Calculated properties

theta-Al2O3 (space group C2/m), Hf on Al's site next to Mg on Al's site, charge +1, spin 1/2, on the Al site with 6 O at a mean 1.93 Å and the Al site with 6 O at a mean 1.93 Å, about C1 symmetry / PBEsol on HSE06 geometries (remark: HSE06, which gave the structure, may spread the hole too far) / N↑ − N↓ summed over all Al atoms: -0.01 electrons / N↑ − N↓ summed over all Hf atoms: 0.00 electrons / N↑ − N↓ summed over all Mg atoms: 0.00 electrons / N↑ − N↓ summed over all O atoms: 1.01 electrons